the reaction AlCpI* → Al(Cp)* + I* on Al/Cu-terminated η2-CuAl(001) (axes b < c < a) by r2SCAN+rVV10//rev-vdW-DF2 (remark: the same calculation in rev-vdW-DF2 missed its lab check; an adsorbate has partly split) => activation barrier from the adsorbed reactant 0.54 eV